With r2SCAN+rVV10, we obtain for the reaction [C2H2N3]* + MoCl5 → Cl* + [C2H2N3]MoCl4 at a full inhibitor layer of 1,2,4-triazole (bound by triazole + OH* → C2H2N3* + H2O; 3.4 per nm²), less one molecule per cell, on amorphous SiO2 with 4.1 OH per nm² (1.45 nm² cell) (remark: an unconfirmed saddle; one patch of a glass that a learned potential made; the slab has a lower form) a Bader charge of the reacting Si atom at the transition state of 3.29 e, a Bader charge of the reacting Mo atom at the transition state of 2.12 e and a Bader charge of the reacting Cl atom at the transition state of -0.73 e.